DFT results

compound	symmetry	system	functional	remark	result
Al3InAs4	P-43m, no. 215	interstitial tungsten atom (W_i), alloy with ordered site occupancies, growth conditions best suited to forming the defect, μ_W − μ_W(elemental) = 0 eV	r2SCAN with HSE06 band edges	a lower state may be missing; an unsure finite-size correction; not checked against measurements	E_form at the VBM (q = +3) 2.90 eV
Pb2ZrTiO6	R3m	As on O's site, on the 9b site with 1 Zr + 1 Ti + 1 Pb neighbours at a mean 2.19 Å, in the growth that favours it most, with chemical potentials relative to the elements of -0.07 eV for As and -2.35 eV for O	r2SCAN with HSE06 band edges	not checked against measurements	E_form at the VBM (q = +6) -6.54 eV
BiSbTe3	P2/m, no. 10	gallium atom occupying a bismuth lattice site (Ga_Bi), ordered compound, μ_i set to the pure elements	HSE06	an unsure finite-size correction; a lower state may be missing; not checked against measurements	E_form at the VBM (q = -2) 1.02 eV
HfZrO4 (HZO)	P-1, no. 2	strontium atom occupying a zirconium lattice site (Sr_Zr), ordered alloy, under the most favorable growth conditions for the defect, Δμ_Sr = -5.72 eV and Δμ_Zr = -9.04 eV relative to the elemental phases	r2SCAN with HSE06 band edges	not checked against measurements	E_form at the VBM (q = 0) 4.54 eV; E_form at the VBM (q = -2) 6.81 eV; formation energy (E_F = E_g/2) 1.43 eV
hexagonal lanthanum oxide	-	copper atom occupying a lanthanum lattice site (Cu_La), chemical potentials referenced to the elemental phases	HSE06	a hybrid suits this metal reservoir poorly; not checked against measurements	E_form at the VBM (q = -1) 10.18 eV; E_form at the VBM (q = -2) 12.65 eV
Al8SbAs7	F-43m	Cl on Sb's site, an ordered alloy, in the growth that favours it most, with chemical potentials relative to the elements of -2.37 eV for Cl and -0.54 eV for Sb	r2SCAN with HSE06 band edges	not checked against measurements	E_form at the VBM (q = +2) -0.02 eV; E_form at the VBM (q = +1) 1.23 eV; E_form at the VBM (q = 0) 2.65 eV; formation energy (E_F = E_g/2) 1.63 eV
ZnMgSe2	P-4m2, no. 115	interstitial silver atom (Ag_i), alloy with ordered site occupancies, growth conditions best suited to forming the defect, μ_Ag − μ_Ag(elemental) = 0 eV	r2SCAN+rVV10 with HSE06 band edges	a lower state may be missing; the defect may not keep this charge in a larger cell; not checked against measurements	E_form at the VBM (q = +2) 0.52 eV
orthorhombic strontium bismuth tantalate	Cmc21, no. 36	gold atom occupying a bismuth lattice site (Au_Bi), chemical potentials referenced to the elemental phases	HSE06	not checked against measurements	E_form at the VBM (q = -2) 8.78 eV